DFT results

LaCuIn [P-62m, hexagonal] was studied in r2SCAN, where its per-atom electron population of the occupied In(5s) states equals 1.2, its normalized first moment of the occupied In 5s projected density of states about E_F equals -5.59 eV, its per-atom electron population of the occupied In(5p) states equals 2.3 and its normalized first moment of the occupied In 5p projected density of states about E_F equals -2.12 eV. Within r²SCAN+rVV10, Rb3TlO2 [Pmmn, orthorhombic] is found to have a per-atom electron population of the occupied O(2p) states of 5.2 and a VBM-referenced center of mass of the occupied O 2p partial DOS of -0.98 eV.